At the r2SCAN + T-matrix and Boltzmann transport level, Bi on Si's site in 4H-SiC (P63mc) (4H polytype, hexagonal (h) Si site, charge +1, no free-carrier scattering, 1e20 defects/cm³) (remark: this method missed its lab check on dopants that give free carriers; the defect's scattering is probably a little low) shows a mean phonon-defect scattering rate τ⁻¹ at a frequency of 2 THz of 6.5 ns⁻¹, a mean phonon-defect scattering rate τ⁻¹ at a frequency of 3 THz of 190 ns⁻¹, a mean phonon-defect scattering rate τ⁻¹ at a frequency of 4 THz of 600 ns⁻¹, a mean phonon-defect scattering rate τ⁻¹ at a frequency of 6 THz of 81 ns⁻¹, a mean phonon-defect scattering rate τ⁻¹ at a frequency of 8 THz of 64 ns⁻¹ and a mean phonon-defect scattering rate τ⁻¹ at a frequency of 12 THz of 74 ns⁻¹.
According to HSE06 (partly with r2SCAN force constants) + T-matrix and Boltzmann transport, an arsenic-for-oxygen substitution in β-Ga₂O₃ (C2/m) (threefold (two tetrahedral Ga neighbors) O site, charge +1, no free-carrier scattering, 1e20 defects/cm³) (remark: the same calculation in r2SCAN missed its lab check on dopants that give free carriers; the defect's scattering is probably a little low; the longest shear waves are probably too slow) has a mean phonon-defect scattering rate τ⁻¹ at a frequency of 1 THz of 0.55 ns⁻¹.